Computed values

Compound & Symmetry & Case & Method & Remark & EA [eV] \\
\hline
Ir2SbAsS2 & P21 & (001) surface, 17.7 Å film & HSE06@PBE & - & 4.33 \\
indium sulphide(0001) slab & R-3c & 8.9 Å slab & PBE0@PBE & - & 4.51 \\
2H-WSSe & - & isolated sheet, 1 ML & HSE06@PBE & doubtful & 2.90 \\
zirconium orthosilicate(100) slab & I-4m2 & 7.4 Å slab & DFT (PBE) & - & 2.62 \\